First-principles data

alpha-TeO2 (P41212) | HSE06 | unit-cell edge length a: 4.864 angstrom | cell parameter along the c axis: 7.686 angstrom | calculated density: 5.830 g cm⁻³ [measured: a = 4.81, c = 7.613 Å (paratellurite, tetragonal), density = 5.9 g/cm³]
Mo2IrPt5 (Amm2, #38) | PBEsol | average volume per atom: 14.9 Å3/atom
Ti2Al3Co3 (R-3m, #166) | PBEsol (remark: doubtful: the average over energy may be far from the value at the Fermi level itself, and can even change the other way) | D(E) averaged from about 0.4 eV below to about 0.4 eV above EF: 0.754 states/eV per atom
Pt2Pb5 (R-3m, #166) | PET-OMAD-S (machine-learned potential) | bulk modulus B0: 60 GPa
ZrNi2Ge (P63/mmc, #194) | PBEsol+DMFT | maximum long-time d-shell magnetic moment in the paramagnetic phase: 0.076 μ_B | highest instantaneous on-site magnetic moment of the d electrons: 1.016 μ_B | ratio of the quasiparticle effective mass to the band mass: 1.215
RhCo3Ni2Cu6 (I4/mmm, #139) | HSE06 | D(E) averaged from about 0.4 eV below to about 0.4 eV above EF: 0.246 states/eV per atom | spin polarization near the Fermi level: -3.60 % | maximum local spin moment: 2.547 μ_B
Sr2Mg2ZnHg3Si4 (Pm, #6) | PET-OMAD-S (machine-learned potential) | relative energy taking the Cm atomic ordering with 39% unlike-species pairs as zero: -0.531 meV per atom
Ba5Bi2OS (P4/mmm, #123) | M06-SX | theoretical minimum direct band gap: 0.929 eV
Kr (krypton) (Fm-3m, #225) | LDA | bulk modulus B0: 7 GPa [measured: Kr (solid, Fm-3m): bulk modulus = 3.45 GPa (0 K)]
Ba5In (P4/mmm, #123), [100] axis strained uniaxially by -1% | r²SCAN | cell parameter along the c axis: 18.23 angstrom | calculated density: 3.911 g cm⁻³ | average nearest-neighbor distance: 3.970 angstrom | shortest bond length from In to its first coordination sphere: 3.640 angstrom | longest In bond length in the first coordination shell: 3.640 angstrom | average strain perpendicular to the loading direction: 0.245 %
InAl3NAs3 (Pmm2, #25) | HSE06 | theoretical bandgap energy: 1.04 eV
zinc-blende cadmium selenide | GW (G0W0@PBE) | theoretical minimum direct band gap: 1.266 eV [measured: band gap = 1.7 eV (sphalerite, 300 K, direct)]
MnNi2Ga (P4/mmm, #123) | LDA | D(E) averaged from about 0.2 eV below to about 0.2 eV above EF: 0.610 states/eV per atom | Fermi velocity averaged over the Fermi surface: 2.830 10⁵ m/s | spin polarization near the Fermi level: -41.74 % | maximum local spin moment: 3.147 μ_B | magnetocrystalline anisotropy energy (positive for an easy axis): -0.028 meV per atom | magnetocrystalline anisotropy energy per unit volume (positive values favor an easy axis): -0.404 MJ/m³ [measured: MnNi2Ga (Fm-3m): ordered moment = 3.05 μB (for Mn, 220 K, powder neutron diffraction); MnNi2Ga (martensite): magnetic anisotropy constant = 0.117 MJ/m³]
Ni2CrTaO6 (R3) | DD-RSH-CAM | theoretical bandgap energy: 5.08 eV
Rh6Pt (C2/m, #12), [010] axis strained uniaxially by +1.6% | optB88-vdW | D(E) averaged from about 0.2 eV below to about 0.2 eV above EF: 1.449 states/eV per atom
Sr3TiSnO7 (I4mm, #107) | PBEsol | CBM effective mass: 0.64 m₀
Nb4CdC2As (P-6m2, #187) | BEEF-vdW | theoretical bandgap energy: 0.00 eV
Ti5ZnCd2 (I4/mmm, #139) | PET-OMAD-S (machine-learned potential) (remark: without LO-TO splitting) | maximum zone-center phonon frequency (no LO-TO splitting): 272 cm^-1
TiNiAl4 (P2/c, #13) | SevenNet-0 (machine-learned potential) | average volume per atom: 14.8 Å3/atom
Zr3Ni4Si3Ge (Imm2, #44), -1% (001) biaxial strain | PBEsol | average volume per atom: 14.0 Å3/atom
K2N2Cl (C2/m, #12) | PET-OMAD-S (machine-learned potential) | average volume per atom: 23.3 Å3/atom
Pd4AuCuSn4 (Pm, #6), [010] axis strained uniaxially by +2.4% | PBEsol | D(E) averaged from about 0.2 eV below to about 0.2 eV above EF: 0.361 states/eV per atom | E(ε) − E(0): 3.193 meV per atom | uniaxial stress σ (positive in tension): 2.345 GPa
YLuAu2In4 (Amm2, #38) | MACE-MPA-0 (machine-learned potential) | wavenumber of the lowest-lying optical phonon at the Brillouin zone centre (negative if imaginary): 39.79 cm^-1
BaSr2Mg3O6 (C2) | PBEsol | CBM effective mass: 0.39 m₀
HfZr3Ti4Ge4 (Amm2), -3.6% biaxial strain in the (010) plane | r²SCAN | average volume per atom: 17.1 Å3/atom
CdMoIr2 (P4/mmm) | WC+SOC | theoretical bandgap energy: 0.00 eV
α-titanium (P63/mmc, #194), +2.25% [0001]/[11-20] shear strain | GFN1-xTB (tight binding) | E(ε) − E(0): 1.311 meV per atom | σ_shear: 1.037 GPa
TiFeO3 (R-3c, #167) | PBEsol+SOC (remark: not the ground state) | net magnetic moment μ: 0.80 μB per atom
TiMo4In (F-43m, #216), same cell size and shape as TiFe4In | r²SCAN | D(E) averaged from about 0.2 eV below to about 0.2 eV above EF: 0.676 states/eV per atom | modulus of rigidity (Hill average): 128.9 GPa | Hill-averaged Young's modulus: 351.6 GPa | elastic stiffness constant C11: 568.3 GPa | elastic stiffness constant C12: 359.7 GPa | elastic stiffness constant C44: 148.6 GPa
C9H5F3MoO3 (P1, #1), under 2 GPa pressure | HSE06+D3(BJ) | theoretical minimum direct band gap: 4.227 eV
CsY2TlS4 (P-6m2, #187) | WC | CBM effective mass: 0.72 m₀
CaY3Al8 (R3m, #160), under biaxial strain of -3% in the (0001) plane, other dimensions fixed | PBEsol | theoretical bandgap energy: 0.00 eV